Calculated properties

compound  space group  method  result
K₂MgGeSe₄  #121  r²SCAN+rVV10  shear modulus 16.7 GPa; Young's modulus 41.6 GPa; Poisson ratio 0.25; density 3.86 g/cm³; hydrostatic bulk modulus 26.9 GPa; universal anisotropy index 0.53
HoAl3  R-3m  r²SCAN  elastic constant (C11) 157 GPa; elastic constant (C12) 34.3 GPa; elastic constant (C13) 47.2 GPa; elastic constant (C33) 179 GPa; elastic constant (C44) 79.6 GPa; elastic constant (C14) -1.0 GPa
C₉H₁₂N₄O  #4  r²SCAN+rVV10 shifted to the HSE06 gap  onset of direct absorption at 1 per μm 4.54 eV; calculated onset above band gap 0.01 eV; onset of direct absorption at 10 per μm 4.54 eV; direct absorption at 589 nm 0.00 per μm; efficiency of an ideal solar cell 0.5 μm thick by direct absorption 0.0 %
C₁₄H₁₀N₂Se  #15  r²SCAN+rVV10  nearest neighbours (C–H) 1.08 Å; nearest neighbours (C–N) 1.31 Å; nearest neighbours (C–C) 1.39 Å; nearest neighbours (C–Se) 1.88 Å